Relaxed structures from a DFT study of interstitial O near the interface of amorphous Al2O3 on amorphous In3GaZn2O8

They can include metastable forms and reference structures, such as a clean host or a free molecule. Learned potentials proposed many of the starting structures, and made any amorphous part.

A periodic cell (Al104Ga20In60O317Zn40), relaxed in HSE06:
541
Lattice="11 11 0 -11 11 0 0 0 26.1985" pbc="T T T"
O -3.46 9.457 0.226
O 7.527 9.476 0.233
O 0.335 10.055 0.187
O 0.321 21.061 0.199
In -2.748 3.524 0.382
In -2.763 14.535 0.372
In 2.58 3.731 0.646
O -5.476 7.171 0.613
O 5.528 7.183 0.61
In 2.567 14.731 0.66
Zn -4.041 11.23 0.783
Zn 6.94 11.239 0.811
Zn -7.399 11.326 0.761
Zn 3.613 11.331 0.769
O -1.739 5.157 1.015
Ga -5.272 5.284 1.042
O -1.768 16.172 1.022
Ga -5.272 16.295 1.032
In 3.461 7.454 1.096
O 1.313 7.707 1.132
In -1.611 9.086 1.05
O -5.02 14.188 1.117
O 5.985 14.195 1.146
In 3.451 18.453 1.078
O 1.297 18.706 1.13
In -1.626 20.095 1.052
O 3.858 5.21 1.41
In 0.116 6 1.405
O 3.857 16.206 1.417
In 0.087 17.002 1.407
Zn 0.057 2.412 1.608
Zn 0.04 13.38 1.612
O -1.816 2.261 1.71
O -7.745 9.663 1.734
O 3.269 9.661 1.74
O -1.835 13.256 1.677
Zn -9.68 9.704 1.943
Zn 1.327 9.723 1.937
O -7.715 13.02 1.914
O 3.299 13.022 1.928
O 1.055 3.962 2.274
O 1.037 14.935 2.277
O -1.52 7.478 2.37
O -5.138 11.127 2.389
O 5.855 11.149 2.432
O -1.582 18.498 2.376
O -2.143 10.5 2.53
O 8.831 10.518 2.542
O -10.14 11.789 2.572
O 0.852 11.76 2.572
O -4.45 5.655 2.727
Zn -2.512 5.719 2.709
In -5.644 13.113 2.748
O -4.494 16.643 2.741
Zn -2.554 16.723 2.718
In 5.342 13.15 2.79
O -7.134 7.251 3.134
O 3.926 7.236 3.154
Zn 4.107 5.113 3.412
Zn 4.059 16.179 3.423
Zn -2.145 2.712 3.534
Ga -0.706 11.049 3.525
Ga 10.307 11.087 3.464
Ga -8.655 12.528 3.487
Ga 2.329 12.51 3.469
Zn -2.147 13.703 3.506
O 0.581 6.479 3.604
In -6.784 9.413 3.578
O 0.249 9.417 3.622
In 4.241 9.424 3.575
O 0.514 17.469 3.586
O 0.205 20.428 3.607
O -3.847 12.94 3.94
O -1.559 4.485 4.027
O 7.139 12.982 3.967
O -1.593 15.481 4.013
Ga -0.785 7.721 4.076
In -3.77 10.693 4.11
In 7.234 10.695 4.131
Ga -0.845 18.716 4.077
O -4.889 8.928 4.152
O 6.112 8.926 4.199
O -6.291 14.449 4.173
O 4.709 14.535 4.212
In 0.648 4.414 4.312
Zn 2.331 7.054 4.297
O -7.475 11.327 4.278
O 3.519 11.326 4.284
In 0.602 15.395 4.315
Zn 2.254 18.081 4.266
In -4.585 6.895 4.503
O -0.98 1.465 4.601
In 6.364 6.878 4.551
O -0.951 12.501 4.576
O 2.669 5.219 4.843
O 2.588 16.245 4.823
O 1.743 2.542 4.912
O -2.473 7.13 4.939
O 1.771 13.546 4.888
O -2.52 18.104 4.954
O -8.167 8.702 5.187
O 2.927 8.669 5.217
Zn 1.17 9.458 5.376
Zn 1.083 20.483 5.384
O 8.802 10.137 5.544
O -2.134 10.174 5.454
In -4.714 13.839 5.616
In 6.307 13.899 5.646
O -4.138 5.007 5.693
O -4.197 15.956 5.654
O -0.187 8.086 5.874
O -0.233 19.06 5.863
O -6.014 6.899 6.032
Zn -6.662 11.47 6.029
O -4.648 11.474 5.994
Zn 4.335 11.484 6.028
O 6.372 11.49 6.001
In -2.101 15.952 6.048
In -2.041 4.982 6.054
In 3.137 14.851 6.171
In 3.08 3.842 6.261
O 0.109 4.847 6.288
O 5.132 6.917 6.257
O 0.041 15.8 6.3
In -1.866 12.042 6.416
In 9.152 11.99 6.441
Zn 1.196 12.539 6.519
Zn 1.098 1.587 6.569
O -6.506 13.348 6.622
O 4.521 13.35 6.61
In -2.157 8.405 6.726
O -2.885 13.929 6.729
O -2.903 2.935 6.775
In -2.196 19.354 6.765
O -10.012 10.645 6.875
O 1.245 10.608 6.866
In -7.211 8.194 7.036
Zn 0.347 6.574 7.07
In 3.869 8.259 7.096
Zn 0.29 17.534 7.055
Zn -5.241 5.596 7.208
Zn -5.178 16.434 7.287
O -0.498 2.067 7.534
O -6.7 10.204 7.55
O -0.371 12.841 7.529
O -1.656 6.431 7.616
O 4.322 10.288 7.597
O -1.733 17.401 7.629
O 2.13 13.824 7.734
O 2.101 2.766 7.798
O -3.843 8.742 7.831
O 1.676 18.732 7.84
O 1.749 7.759 7.872
O 7.107 8.725 7.872
In -4.586 10.735 8.039
In 6.427 10.754 7.998
O 4.184 15.673 8.026
O 4.125 4.663 8.058
Ga 0.94 9.469 8.24
Ga 0.839 20.432 8.225
O -2.643 11.482 8.293
O 8.405 11.436 8.391
In -6.962 13.434 8.721
In 4.043 13.561 8.685
In 8.032 13.518 8.841
In -3.197 13.699 8.835
O -4.38 5.731 8.908
O -0.808 9.181 8.853
O 6.055 12.792 8.937
O -4.228 15.796 8.889
O -0.892 20.134 8.862
O -5.015 12.686 8.997
In 0.377 14.032 9.009
In 0.37 2.992 9.142
O -6.712 7.835 9.08
Zn -2.398 5.615 9.228
O 4.312 8.014 9.176
Zn -2.419 16.539 9.272
In -4.474 7.836 9.618
O -1.531 14.803 9.578
O -1.641 3.868 9.703
In 6.489 8.087 9.729
In -7.09 9.953 9.749
Zn 2.244 7.492 9.806
O -9.231 9.577 9.811
O 1.83 9.688 9.85
Zn 2.155 18.478 9.814
In 3.953 10.093 9.855
O -7.727 11.918 9.874
In 4.74 5.205 9.994
In -1.647 10.975 10.027
O 3.328 12.078 9.962
In 4.691 16.362 10.013
O -4.994 9.877 10.136
O 6.068 10.114 10.143
In 9.334 10.986 10.211
O -0.091 1.257 10.312
O 1.74 3.807 10.431
O -2.496 7.181 10.45
Ga -0.875 8.05 10.401
O -0.142 12.356 10.384
O 1.712 14.775 10.421
O -2.591 18.181 10.401
Ga -0.931 19.006 10.378
O 0.509 6.915 10.645
O 0.422 17.85 10.63
Zn -9.419 11.414 10.652
Zn 1.551 11.503 10.661
O -6.467 14.269 10.72
O 4.591 14.354 10.671
O -2.943 12.486 10.793
O 8.036 12.617 10.905
Zn 5.967 12.744 10.918
O 3.155 6.305 11.044
O 5.907 6.537 11.048
O 3.106 17.359 11.08
Zn -4.819 13.182 11.21
O -5.076 6.514 11.307
O -1.12 9.523 11.547
Ga 2.966 13.879 11.543
Ga -8.083 13.889 11.613
O -1.193 20.454 11.582
In -1.532 13.652 11.759
In 1.341 5.367 11.896
O -7.349 9.488 11.918
O -3.414 14.764 11.888
In 1.317 16.331 11.895
In -1.841 2.94 12.009
O 3.768 9.509 12.02
Zn -3.221 6.48 12.217
Zn -5.371 10.34 12.167
Zn -3.351 17.711 12.204
In 4.442 7.44 12.289
O -8.892 12.379 12.288
O 2.134 12.39 12.299
In -6.545 7.506 12.353
O -0.191 3.965 12.503
O -0.349 15.083 12.524
O 5.427 12.171 12.647
O -3.036 4.582 12.693
Zn 5.576 10.267 12.734
O -5.519 12.149 12.659
O 6.252 8.423 12.781
O 2.856 15.16 12.849
O 2.867 4.202 12.879
O -4.875 8.663 12.869
O -3.385 15.831 12.865
O -0.949 1.386 13.347
Ga -1.088 8.993 13.332
O -0.874 12.341 13.371
Ga -1.062 19.966 13.376
Ga 0.876 1.465 13.62
O -2.37 7.664 13.551
O -2.3 18.596 13.606
In 2.493 9.425 13.678
In -8.49 9.466 13.66
Ga 0.941 12.447 13.663
O 0.62 8.412 13.779
O 0.638 19.407 13.795
O 0.804 5.712 14.01
O 3.41 7.52 14.017
O 0.842 16.681 14.039
O 3.356 18.531 14.038
Al -0.038 4.216 14.233
Ga 5.912 12.965 14.204
O 5.629 14.809 14.242
Al -0.07 15.216 14.244
Al -3.588 4.193 14.309
Ga -4.99 12.639 14.342
O 7.722 13.405 14.427
O -5.447 14.562 14.379
Al -3.757 15.079 14.445
Zn 3.809 15.443 14.401
Zn 3.799 4.286 14.472
In -3.897 8.728 14.637
O -9.597 10.976 14.56
O 1.456 10.961 14.588
O -3.248 13.385 14.557
In 7.137 8.545 14.672
O 6.338 10.47 14.677
O 0.984 2.892 14.775
O -4.483 10.731 14.848
O 0.976 13.902 14.773
O 9.421 9.945 14.881
O -1.564 9.954 14.867
Al 0.722 7.112 14.985
Al 0.752 18.097 14.99
O -1.477 4.436 15.253
In -1.794 12.08 15.291
In 9.172 12.092 15.251
O -3.722 5.636 15.402
O -1.424 15.429 15.363
O -3.741 16.567 15.486
O -7.907 9.394 15.743
O 3.103 9.362 15.751
O 4.055 5.759 15.927
O -0.813 7.272 15.898
Al -7.358 7.643 15.87
Al 3.644 7.613 15.865
O 5.262 12.563 15.938
O 4.057 16.779 15.904
O -0.797 18.257 15.908
Al -2.048 5.987 16.004
O -5.368 7.696 15.954
O 5.642 7.666 15.982
O -5.684 12.542 16.145
Al -2.039 16.969 16.051
O 1.923 6.878 16.218
O 1.929 17.886 16.25
O 3.032 3.526 16.323
Al -1.239 8.985 16.348
Al -9.146 10.536 16.271
Al 1.877 10.521 16.299
Al 6.152 11.062 16.314
O 3.045 14.538 16.288
Al -5.238 5.875 16.413
Al -1.218 19.964 16.355
Al 5.737 5.863 16.497
Al -4.726 11.113 16.548
Al 1.246 2.647 16.558
O -2.934 8.495 16.64
Al 1.266 13.654 16.552
O -0.59 2.071 16.709
Al 2.39 5.203 16.722
O 8.087 8.471 16.668
O -0.547 13.071 16.744
Al 2.407 16.206 16.725
O 7.83 11.419 16.793
O 0.313 9.732 16.939
O -3.01 11.38 16.949
O -8.922 12.144 16.896
O 2.107 12.15 16.889
O 0.315 20.734 16.937
O 0.678 4.345 17.036
Al -6.435 13.878 17.023
Al 4.564 13.873 16.962
O 0.716 15.345 17.066
O 5.734 15.197 17.237
Al -1.216 3.651 17.295
Al -1.187 14.666 17.288
O -5.285 15.212 17.335
O 5.51 9.846 17.414
Al -4.464 8.26 17.516
Al 6.544 8.28 17.537
O -5.478 9.821 17.454
O -2.111 5.228 17.611
O -2.091 16.247 17.677
O -2.93 13.947 17.8
O 8.047 13.924 17.781
O -7.149 7.755 17.878
O 3.854 7.75 17.882
O -4.393 6.422 17.982
O -4.387 17.442 18.021
Al -3.736 4.482 18.121
O -8.397 10.277 18.238
O 2.601 10.27 18.223
Al -3.721 15.489 18.16
Al 4.088 9.406 18.349
Al 7.918 12.278 18.335
Al -6.919 9.404 18.355
Al -3.029 12.326 18.421
O 2.545 5.327 18.471
O 4.226 13.047 18.458
O -6.837 13.09 18.526
O 2.578 16.32 18.476
Al 0.835 9.652 18.68
Al -8.464 12.152 18.735
Al 2.564 12.154 18.719
Al 0.846 20.652 18.675
O 1.422 2.604 18.776
O 1.466 13.601 18.799
Al 2.693 6.985 18.968
Al 2.696 17.983 18.963
O -0.798 3.538 19.134
Al 1.085 4.402 19.072
O -4.539 11.682 19.131
O -0.758 14.546 19.139
Al 1.104 15.404 19.069
O 1.321 8.037 19.176
O 6.477 11.652 19.164
O 1.33 19.042 19.18
O -4.188 8.553 19.273
O 6.819 8.578 19.281
O -0.856 9.14 19.271
O -0.85 20.134 19.258
O 0.042 5.8 19.447
O 9.323 11.925 19.352
Al -0.128 1.897 19.503
O -10.215 11.248 19.541
O -1.658 11.973 19.457
Al -0.09 12.908 19.521
O 0.066 16.81 19.453
O 0.79 11.242 19.553
Al -3.799 6.828 19.714
Al -3.788 17.848 19.739
O -3.525 4.777 19.877
Al -1.573 5.076 19.906
Al -0.353 7.479 19.91
O -3.516 15.78 19.91
Al -1.553 16.085 19.895
Al -0.34 18.484 19.914
O -2.086 6.844 20.034
Al -5.945 12.594 19.993
Al 5.08 12.586 19.973
O -2.074 17.854 20.047
O -6.483 9.397 20.145
O 4.519 9.403 20.142
Al 9.469 10.397 20.249
Al -4.638 10.026 20.281
Al 6.368 10.044 20.295
Al -1.523 10.404 20.269
O -7.683 11.915 20.438
O 3.354 11.921 20.403
O 3.422 6.818 20.56
O 3.42 17.821 20.562
O 1.82 4.346 20.899
O -5.083 6.43 20.894
O 5.923 6.441 20.908
O 1.827 15.35 20.907
O -5.101 13.876 20.987
O 5.897 13.88 20.977
O -3.043 10.25 21.051
O 7.964 10.26 21.064
O 0.428 1.941 21.248
Al -6.188 7.809 21.298
Al 4.811 7.814 21.305
O 0.453 12.938 21.267
Al -4.872 15.677 21.332
Al 6.12 15.675 21.328
Al -10.051 11.23 21.44
O -5.437 11.407 21.366
O 5.564 11.415 21.384
O -8.944 9.85 21.545
O 2.068 9.863 21.549
Al -7.229 10.507 21.481
Al 3.782 10.525 21.478
Al 0.943 11.226 21.459
O -1.181 4.665 21.598
Al 2.924 5.528 21.644
O 0.127 7.471 21.622
O -1.17 15.669 21.596
Al 2.927 16.533 21.648
O 0.13 18.476 21.629
O -0.596 10.436 21.741
O 10.404 10.445 21.719
O -4.856 8.837 21.966
O 6.143 8.85 21.972
Al 1.347 3.128 22.079
Al 1.361 14.136 22.089
O 4.34 4.608 22.218
O 4.341 15.608 22.224
Al -4.5 12.713 22.307
Al 6.493 12.728 22.306
Al 1.678 8.185 22.383
Al 1.677 19.186 22.386
Al 0.08 5.784 22.493
Al 0.084 16.786 22.494
O -7.398 8.302 22.585
O 3.597 8.299 22.587
Al -3.466 9.616 22.639
Al 7.538 9.623 22.648
O -2.843 13.324 22.688
O 8.152 13.325 22.69
O -3.839 4.876 22.836
O 1.853 6.33 22.793
O -3.835 15.879 22.841
O 1.857 17.335 22.799
Al -2.184 4.142 22.968
O -8.268 13.446 23.012
O 2.74 13.446 23.02
Al -2.18 15.148 22.961
O 0.599 4.069 23.322
O -7.039 10.944 23.28
O 3.967 10.95 23.285
O 0.608 15.075 23.33
Al -0.578 10.011 23.427
O -10.006 11.448 23.418
O 1.001 11.443 23.435
O -2.046 19.93 23.45
Al -0.571 21.024 23.408
O -2.055 8.921 23.456
O -4.001 11.107 23.548
Al -6.878 14.419 23.511
Al 4.122 14.425 23.524
O 7.012 11.116 23.566
O -1.234 5.904 23.727
O -5.438 13.403 23.685
O 5.564 13.41 23.694
O -1.234 16.909 23.726
O 0.72 8.828 23.853
Al -8.373 11.881 23.868
Al 2.634 11.883 23.879
O 0.718 19.837 23.856
O -6.032 6.45 24.099
O 4.973 6.46 24.093
Al -4.487 5.77 24.237
Al -6.901 7.915 24.21
Al 4.102 7.922 24.213
Al 8.523 12.525 24.249
Al -4.481 16.785 24.234
Al -5.612 10.807 24.328
Al 5.393 10.821 24.337
Al -2.454 12.545 24.25
Al -1.799 7.394 24.392
Al -1.796 18.404 24.385
O 9.81 11.336 24.549
O -1.673 3.377 24.598
O -1.189 11.335 24.555
O -1.668 14.377 24.593
O -3.488 7.124 24.834
O -5.663 9.108 24.812
O 5.337 9.12 24.812
O -3.487 18.148 24.823
Al 0.063 3.826 24.957
Al 0.067 14.825 24.962
Al 0.511 0.594 25.342
O 2.779 8.044 25.347
Al 0.521 11.592 25.341
O -7.01 14.386 25.295
O 3.987 14.39 25.309
O 2.77 19.043 25.341
O -8.672 11.603 25.54
O -4.429 4.626 25.588
Al 0.982 8.405 25.61
O 2.339 11.609 25.552
O -3.559 12.798 25.628
O 7.445 12.801 25.647
Al -5.341 13.563 25.579
Al 5.666 13.586 25.594
O -4.418 15.656 25.591
Al 0.97 19.409 25.611
O 0.433 2.309 25.85
O -0.774 7.773 25.766
Al -4.504 8.211 25.812
Al 6.496 8.224 25.809
O -5.832 11.756 25.814
O 5.176 11.768 25.827
O -0.784 18.779 25.769
O 0.44 13.307 25.85
O 1.015 4.913 25.97
O 1.004 15.917 25.982
